First-principles data

Calculations on F at the coincidence interface of Rh(111) with Ti-terminated TiN(111) (most stable site, one solute atom per 1.00 nm², matched at 16:13 surface cells, rotated by 13.9°, TiN strained by -0.4% and -0.4%) with r²SCAN (remark: an idealized interface, with no sites tried inside the TiN) yield a smallest F-Ti spacing around the F solute of 1.97 Å, a smallest F-Rh spacing around the F solute of 2.45 Å, a smallest F-N spacing around the F solute of 2.46 Å, a Bader partial charge of the F impurity atom of -0.80 e, an atomic magnetic moment of the F solute, Hirshfeld partitioning of 0.00 μB and an atomic volume of the F solute (Voronoi) of 10.0 Å3.
With r²SCAN, we obtain for interstitial F at the metastable form of the coincidence interface of C54 TiSi2(001) with N-terminated wurtzite AlN(000-1) (most stable site, one solute atom per 0.79 nm², matched at 4:9 surface cells, rotated by 0.1°, AlN strained by 2.5% and 1.9%, with a the shortest axis and c the longest) (remark: an idealized interface, with no sites tried inside the AlN; the clean interface may be only metastable) a smallest F-Ti spacing around the F solute of 1.99 Å, a smallest F-Al spacing around the F solute of 2.40 Å, a smallest F-Si spacing around the F solute of 2.45 Å, a smallest F-N spacing around the F solute of 2.63 Å, a Bader partial charge of the F impurity atom of -0.83 e and an atomic magnetic moment of the F solute, Hirshfeld partitioning of 0.00 μB.